{"compound": "CuAu-ordered InGaSb2", "method": "MACE-MPA-0 (machine-learned potential)", "highest Γ-point phonon frequency of the simulation cell [cm⁻¹]": 191.6, "formation energy referenced to the F-43m phases of InSb and GaSb [meV atom⁻¹]": 6.691}
{"compound": "cubic NaLi3H4", "space_group": "Pm-3m", "method": "r²SCAN", "highest Γ-point phonon frequency of the simulation cell [cm⁻¹]": 1155, "formation energy referenced to the Fm-3m phases of NaH and LiH [meV atom⁻¹]": 51.60}
{"compound": "cubic Ti3Co", "space_group": "Pm-3m", "method": "PET-OMat-S (machine-learned potential)", "highest Γ-point phonon frequency of the simulation cell [cm⁻¹]": 288.3}
{"compound": "tetragonal Cs2SiCl5F", "space_group": "I4mm", "method": "SevenNet-l3i5 (machine-learned potential)", "highest Γ-point phonon frequency of the simulation cell [cm⁻¹]": 682.6, "formation energy referenced to the Fm-3m phases of Cs2SiF6 and Cs2SiCl6 [meV atom⁻¹]": -1.019}
{"compound": "hexagonal Ca3Ag3As2P", "space_group": "P-62m", "method": "GGA-PBEsol", "highest Γ-point phonon frequency of the simulation cell [cm⁻¹]": 243.5, "formation energy referenced to the P-62m phases of CaAgAs and CaAgP [meV atom⁻¹]": 4.834}
{"compound": "rutile HfO2", "method": "GGA-PBEsol", "highest Γ-point phonon frequency of the simulation cell [cm⁻¹]": 799.1}
{"compound": "trigonal SiGeC2", "space_group": "P31m", "method": "GGA-PBEsol", "highest Γ-point phonon frequency of the simulation cell [cm⁻¹]": 906.3, "formation energy referenced to the P-6m2 phases of GeC and SiC [meV atom⁻¹]": -6.683}
{"compound": "SnSiO4", "space_group": "Immm", "method": "rigid-ion Morse (force field)", "highest Γ-point phonon frequency of the simulation cell [cm⁻¹]": 984.3}
{"compound": "tetragonal NaBaInGa2P4", "space_group": "P-42m", "method": "PET-MAD-S 1.6 (machine-learned potential)", "highest Γ-point phonon frequency of the simulation cell [cm⁻¹]": 420.6}
{"compound": "cubic Zn3CdTe4", "space_group": "P-43m", "method": "GGA-PBEsol", "highest Γ-point phonon frequency of the simulation cell [cm⁻¹]": 178.5, "formation energy referenced to the F-43m phases of ZnTe and CdTe [meV atom⁻¹]": 9.350}
{"compound": "tetragonal Na2Ag2SeS", "space_group": "P4mm", "method": "DFT-LDA", "highest Γ-point phonon frequency of the simulation cell [cm⁻¹]": 226.2}
{"compound": "Mo2WO9", "space_group": "Cmmm", "method": "GGA-PBE", "highest Γ-point phonon frequency of the simulation cell [cm⁻¹]": 902.9}
{"compound": "tetragonal CsCaBrCl2", "space_group": "P4/mmm", "method": "GGA-PBE", "highest Γ-point phonon frequency of the simulation cell [cm⁻¹]": 240.4}
{"compound": "spinel CdIn2O4", "space_group": "Fd-3m", "method": "GGA-PBEsol", "highest Γ-point phonon frequency of the simulation cell [cm⁻¹]": 584.0}
{"compound": "YScAl2N4", "space_group": "Pmm2", "method": "PET-OMat-S (machine-learned potential)", "highest Γ-point phonon frequency of the simulation cell [cm⁻¹]": 698.7}
{"compound": "orthorhombic SnGeSc2In2Se8", "space_group": "C222", "method": "PET-OMAD-S (machine-learned potential)", "highest Γ-point phonon frequency of the simulation cell [cm⁻¹]": 265.7, "formation energy referenced to the I-4m2 phases of GeScInSe4 and SnScInSe4 [meV atom⁻¹]": -1.573}
{"compound": "AlIn3PAs3", "space_group": "Pm", "method": "MACE-MPA-0 (machine-learned potential)", "highest Γ-point phonon frequency of the simulation cell [cm⁻¹]": 382.9, "formation energy referenced to the Pm phases of In4PAs3 and Al4PAs3 [meV atom⁻¹]": 14.29}
{"compound": "NiPt7GeSi7", "space_group": "Pm", "method": "PET-OMat-S (machine-learned potential)", "highest Γ-point phonon frequency of the simulation cell [cm⁻¹]": 412.9, "formation energy referenced to the Pm phases of Ni8GeSi7 and Pt8GeSi7 [meV atom⁻¹]": 4.897}
{"compound": "Bi3SbO4Br4", "system": "2D sheet", "method": "PET-OMat-S (machine-learned potential)", "highest Γ-point phonon frequency of the simulation cell [cm⁻¹]": 502.4}
{"compound": "matlockite-type SrFCl", "method": "GGA-PBE", "highest Γ-point phonon frequency of the simulation cell [cm⁻¹]": 312.3}
{"compound": "rhombohedral BaPbTi2O6", "space_group": "R3m", "method": "GGA-PBEsol", "highest Γ-point phonon frequency of the simulation cell [cm⁻¹]": 781.8}
{"compound": "NbS2", "system": "sheet", "method": "PET-MAD-S 1.6 (machine-learned potential)", "highest Γ-point phonon frequency of the simulation cell [cm⁻¹]": 361.4}
{"compound": "cubic In3SbS4", "space_group": "I-43m", "method": "PET-MAD-S 1.6 (machine-learned potential)", "highest Γ-point phonon frequency of the simulation cell [cm⁻¹]": 339.4}
{"compound": "cubic AlGa3N4", "space_group": "Pm-3m", "method": "GGA-PBEsol", "highest Γ-point phonon frequency of the simulation cell [cm⁻¹]": 605.0, "formation energy referenced to the Fm-3m phases of AlN and GaN [meV atom⁻¹]": 25.55}
{"compound": "monoclinic Sn2GeSi2CN8", "space_group": "Pm", "method": "PET-OMat-S+D3(BJ) (machine-learned potential)", "highest Γ-point phonon frequency of the simulation cell [cm⁻¹]": 1210}
{"compound": "triclinic TiSnSiO6", "space_group": "P1", "method": "GGA-PBEsol", "highest Γ-point phonon frequency of the simulation cell [cm⁻¹]": 973.5}
{"compound": "PbGeS2", "system": "sheet", "method": "DFT-LDA", "highest Γ-point phonon frequency of the simulation cell [cm⁻¹]": 352.1}
{"compound": "cubic SrF2", "space_group": "Fm-3m", "method": "PET-MAD-S 1.6+D3(BJ) (machine-learned potential)", "highest Γ-point phonon frequency of the simulation cell [cm⁻¹]": 354.5}
{"compound": "trigonal Pt2ZnHgSi4", "space_group": "P-3m1", "method": "SevenNet-l3i5 (machine-learned potential)", "highest Γ-point phonon frequency of the simulation cell [cm⁻¹]": 306.3}
{"compound": "GaP", "method": "GGA-PBEsol", "highest Γ-point phonon frequency of the simulation cell [cm⁻¹]": 364.9}
{"compound": "cubic Sr2ZrTiO6", "space_group": "Fm-3m", "method": "GGA-PBE", "highest Γ-point phonon frequency of the simulation cell [cm⁻¹]": 814.4}
{"compound": "cubic Ti6AlTlN2", "space_group": "Fm-3m", "method": "GGA-PBE", "highest Γ-point phonon frequency of the simulation cell [cm⁻¹]": 587.7, "formation energy referenced to the Pm-3m phases of Ti3TlN and Ti3AlN [meV atom⁻¹]": 11.84, "G_H [GPa]": 20.14, "Young's modulus E in the Hill approximation [GPa]": 57.98, "Poisson's ratio (Hill)": 0.440}